Simulation summary

With one-shot HSE06 on r2SCAN+rVV10 orbitals and geometries, we obtain for a freestanding (001)-oriented antipolar Pbca ZrO$_{2}$ thin film with a thickness of 6 cation layers (indexed on a 10.1 × 5.3 × 5.1 Å cell, at -1.5% biaxial strain, bare) (remark: not checked against measurements; it may have no barrier to the lower form; only metastable) an E$_{surf}$ (mean of both faces, relative to the equally strained crystal) of 1.69 J m⁻² and an energy with respect to strain-free monoclinic bulk (P21/c) of 524.3 meV per cation.

With RPBE on rescaled rev-vdW-DF2 geometries, we obtain for subsurface interstitial O under the Al-terminated Al3Ti(110) surface (the most weakly bound atom of an adsorbed layer of 5.7 O atoms/nm² (4 per cell), with the others left on the surface, most stable site 2.15 to 5 Å deep) (remark: the same calculation in rev-vdW-DF2 missed its lab check on pure metals; reference state: metastable, as a structure with another adatom moved lies lower) an energy relative to adsorbed O of 1.60 eV.

With r2SCAN meta-GGA, we obtain for Cl substituting for Mo at the coincidence interface of tetragonal MoSi2(110) with O-terminated α-quartz SiO2(0001) (most stable site, one solute atom per 1.59 nm², matched at 9:7 surface cells, rotated by 19°, SiO2 strained by 4.4% and 4%) (remark: an idealized interface, with no sites tried inside the SiO2; the partner has distorted; a lower, rearranged form isn't counted) a nearest Si neighbour distance from the Cl solute of 2.20 Å, a nearest Mo neighbour distance from the Cl solute of 2.76 Å, a nearest O neighbour distance from the Cl solute of 2.78 Å, an atoms-in-molecules (AIM) charge of the Cl solute atom of -0.74 e and a V$_{Voronoi}$ of the Cl solute of 22.3 Å³.

With B3LYP-D4/C-PCM, we obtain for the aqueous oxidation of the Ge-Ge bond of GeH(OH)2-GeH3 (a cluster model of germanium) by H2O2 with F⁻ (3 further explicit waters, etchant at 1 mol/L, its parts already together, multistep oxidation) (remark: this method missed its lab check; ωB97M-V's barriers for Ge and SiGe are far above those from measured etch rates) a Gibbs energy change at 25 °C on going from the structure at the foot of the ωB97M-V barrier to the one at its top of 108.7 kJ mol⁻¹.